Calculated properties

ordered Sn0.1Si0.9 (space group I-4)
functional: PBEsol
directional harmonic mean hole mass ⟨1/mh*⟩⁻¹: 0.209 m_0
G_Hill: 56.02 GPa
E_Hill: 138.2 GPa
single-crystal elastic constant C11: 151.4 GPa
single-crystal elastic constant C12: 48.98 GPa

ordered In0.5Al0.5N (space group Cm), uniaxial strain ∥ [100]: -3%
functional: RPBE
directional harmonic mean hole mass ⟨1/mh*⟩⁻¹: 0.358 m_0
strain energy: 7.938 meV/atom
axial stress under uniaxial loading (tensile positive): -6.189 GPa